Calculated properties

Q: What does HSE06 give for triclinic Bi$_{4}$Cu$_{4}$W$_{7}$O$_{29}$(SeO$_{3}$) in P1, No. 1?
A: The theoretical direct band gap is 1.40 eV, the ρ$_{calc}$ is 7.59 g/cm^3 and the signed distance to the hull of all other phases (positive above) is 49 meV per atom.